DFT results

## Li3AlGa2O6 (C2/m, #12)
RPA@r2SCAN results
remark: doubtful: it includes the strain energy of another functional's geometry
mixing energy relative to LiAlO2 and LiGaO2 in the R-3m structure: 6.666 meV per atom